Computed values

Calculations on Zn substituting for Al (site 1 of 2) in GaAl2BSb4 [P3m1] (1 in 8) with PBEsol yield a lattice parameter a of 4.142 Å, a lattice parameter c of 13.98 Å, a mean distance between the dopant and its 4 nearest neighbours of 2.561 Å and a volumetric strain based on volume per atom of -0.893 %.
Calculations on MoCo6Si6 [P6/mmm] with PBE yield an E_form of -0.46 eV per atom.
With r2SCAN, we obtain for alpha-quartz germanium dioxide [P3_221] (remark: doubtful: it includes the strain energy of another functional's geometry) an E_form of -1.73 eV per atom. Experimentally, GeO2 (P3221) has a formation enthalpy of -540.1 kJ/mol (quartz form, 298 K).
Calculations on a (11-20) slab of Sr2KAsI2 [P-6m2] (9.0 Å thin film) with PBEsol yield a γ_surf of 0.40 J/m^2.
Calculations on a (11-20) slab of ordered Cd0.5Zn0.5O [R3m] (6.9 Å thin film) with r2SCAN yield a CBM depth below vacuum of 4.64 eV.
Calculations on SnHfSi2O8 [P1] with PBE yield a crystallographic density D_x of 3.426 g/cm^3, an average nearest-neighbor distance ⟨d_NN⟩ of 1.759 Å, a lattice parameter a of 5.294 Å, a lattice constant b of 5.315 Å, a lattice parameter c of 9.541 Å and a mean nearest-neighbour (NN) distance of tin for a coordination number of 4 of 1.953 Å.
Calculations on a neutral Si-on-Ge antisite in GeSiO4 [C2221] (24-atom cell, from the pure elements) with AM05 (remark: doubtful: it includes the strain energy of another functional's geometry) yield an E_f of -3.58 eV.
Calculations on L12 Au3Pt with PBEsol yield a D(E) averaged from about 0.2 eV below to about 0.2 eV above E_F of 0.472 states/eV per atom.
Calculations on a nanosheet of TaHfSSe3 [Cm] (1 monolayer) with PET-OMAD-S (machine-learned potential) (remark: doubtful: it includes the strain energy of another functional's geometry) yield an E_form of -1.10 eV per atom.
With LDA, we obtain for a neutral S vacancy in Ge2STe [Cm] (36-atom cell, from the pure elements) an E_f of 2.43 eV.
Calculations on PtSeTe [P-3m1] with rev-vdW-DF2 (remark: doubtful) yield a D(E) averaged from about 0.4 eV below to about 0.4 eV above E_F of 0.349 states/eV per atom.
Calculations on Bi2LaFeO6 [R3] with PBE yield an E_form of -1.69 eV per atom.